First-principles data

compound  case  method  remark  result
free-standing (100) slab of tetragonal (P42/nmc) Hf₀.₅Zr₀.₅O₂ with 8 cation layers  indices for lattice parameters 3.6, 3.6 and 5.2 Å, cation planes alternately Hf and Zr, ε_biaxial = +1.5%, pristine surfaces  r2SCAN+rVV10  not checked against measurements; the film left that phase as it relaxed, and what it became depends on the search  average cation Bader charge in cation layer 1 from the surface (averaged over both surfaces) 2.61 e; average cation Bader charge in cation layer 2 from the surface (averaged over both surfaces) 2.64 e; average cation Bader charge in cation layer 3 from the surface (averaged over both surfaces) 2.65 e; average cation Bader charge in cation layer 4 from the surface (averaged over both surfaces) 2.66 e
a free-standing (011) film of 4 cation layers cut from polar orthorhombic (Pmn21) HfO2  indexed on a 3.4 × 5.1 × 3.8 Å cell, bare, faces named by its polarization as cut  r2SCAN+rVV10  not checked against measurements; the film left that phase as it relaxed, and what it became depends on the search  mean cation q_Bader (cation layer 1 from the +P face) 2.63 e; mean cation q_Bader (cation layer 2 from the +P face) 2.66 e; mean cation q_Bader (cation layer 3 from the +P face) 2.66 e; mean cation q_Bader (cation layer 4 from the +P face) 2.63 e
isolated slab with 5 metal-atom layers built from bulk Fm-3m ZrO₂ in the (111) orientation  clean slab with symmetry constraints  r2SCAN+rVV10  not checked against measurements; keeps its phase only while its symmetry is held  average cation Bader charge in cation layer 1 from the surface (averaged over both surfaces) 2.69 e; average cation Bader charge in cation layer 2 from the surface (averaged over both surfaces) 2.72 e; average cation Bader charge in cation layer 3 from the surface (averaged over both surfaces) 2.72 e